compound	symmetry	case	theory	remark	result
B3Fe2Ru	R32	-	rVV10	-	density of states within about 0.4 eV of the Fermi level 0.480 states/eV per atom; energy of mixing from RuB and FeB in the P-6m2 structure 38.56 meV/atom
S7SeVW3	Pm	-	TM	-	density of states within about 0.4 eV of the Fermi level 0.291 states/eV per atom
Ge2PSc6Te3	C2/m	neutral scandium vacancy defect (VSc) (site 1 of 2), 36 atoms per supercell	DFT-HSE06	-	density of states within about 0.4 eV of the Fermi level 0.157 states/eV per atom
Mo7Ag	C2/m	neutral Mo-on-Ag antisite, 32-atom cell	DFT-PBEsol	-	density of states within about 0.4 eV of the Fermi level 0.698 states/eV per atom
Al3MnSc3Si2	P31m	-	DFT-PBEsol	not the ground state	density of states within about 0.4 eV of the Fermi level 0.528 states/eV per atom; spin polarisation near the Fermi level -45.61 %; largest spin moment on one atom 1.633 μB
Cu2MgSr	P6_3/mmc	neutral strontium vacancy defect (VSr), 32 atoms per supercell	rev-vdW-DF2	-	density of states within about 0.4 eV of the Fermi level 0.467 states/eV per atom
Ta6TiW5	Immm	neutral titanium-on-tantalum antisite defect (TiTa) (next to 1 Ti and 7 W), 24 atoms per supercell	rev-vdW-DF2	-	density of states within about 0.4 eV of the Fermi level 0.979 states/eV per atom
Ag7Au5	Pmm2	neutral gold self-interstitial (Au_i), 36 atoms per supercell	DFT-HSE06	doubtful	density of states within about 0.4 eV of the Fermi level 0.214 states/eV per atom
SrMg6Ga2	P4/mmm	-	r²SCAN+rVV10	-	density of states within about 0.4 eV of the Fermi level 0.367 states/eV per atom
BiO2Y2	I4/mmm	-	DFT-r2SCAN	-	density of states within about 0.4 eV of the Fermi level 0.119 states/eV per atom
ordered Si0.5Ge0.25Sn0.25	P-3m1	phosphorus replacing germanium (PGe), sublattice concentration 1/8	DFT-PBEsol	-	density of states within about 0.4 eV of the Fermi level 0.154 states/eV per atom
orthorhombic CuO2Sr	-	niobium replacing copper (NbCu), sublattice concentration 1/8	DFT-r2SCAN	-	density of states within about 0.4 eV of the Fermi level 0.240 states/eV per atom
Al8Hf3Sc	Cm	cadmium replacing aluminum (CdAl) (site 2 of 4), sublattice concentration 1/24	HISS	-	density of states within about 0.4 eV of the Fermi level 0.275 states/eV per atom
Ga5N2P2Sb	Cm	-	DFT-PBEsol	-	density of states within about 0.4 eV of the Fermi level 0.168 states/eV per atom
Ca2GaIn3Zn4	P-4m2	neutral gallium-on-indium antisite defect (GaIn) (5-fold site), 30 atoms per supercell	DFT-r2SCAN	-	density of states within about 0.4 eV of the Fermi level 0.340 states/eV per atom
InMgPt2	I4/mmm	neutral platinum-on-magnesium antisite defect (PtMg), 32 atoms per supercell	optB88-vdW	-	density of states within about 0.4 eV of the Fermi level 0.295 states/eV per atom
PdCu5	Cmmm	-	DFT-r2SCAN	-	density of states within about 0.4 eV of the Fermi level 0.294 states/eV per atom
AlPtZr	P-62c	neutral xenon in an interstitial position (Xe_i), 36 atoms per supercell	DFT-HSE06	doubtful: the average over energy may be far from the value at the Fermi level itself, and can even change the other way	density of states within about 0.4 eV of the Fermi level 0.264 states/eV per atom
MAX-phase AlNTi2	-	tantalum replacing aluminum (TaAl), sublattice concentration 1/8	r²SCAN+SOC	-	density of states within about 0.4 eV of the Fermi level 0.485 states/eV per atom
Ti2WAl	Fm-3m	-	DFT-HSE06	-	density of states within about 0.4 eV of the Fermi level 0.507 states/eV per atom
AsCuSe	Pnma	neutral copper vacancy defect (VCu), 24 atoms per supercell	HLE17	-	density of states within about 0.4 eV of the Fermi level 0.227 states/eV per atom
Mo8Ta	I4/mmm	lead replacing molybdenum (PbMo) (next to 6 Mo and 2 Ta), sublattice concentration 1/24	HISS	-	density of states within about 0.4 eV of the Fermi level 0.422 states/eV per atom
Y4AsSe3	Pm-3m	-	DFT-HSE06	-	density of states within about 0.4 eV of the Fermi level 0.401 states/eV per atom
C5Y4	Pbam	-	AM05	doubtful: the cell's symmetry or starting geometry may have kept it from a lower structure	density of states within about 0.4 eV of the Fermi level 0.362 states/eV per atom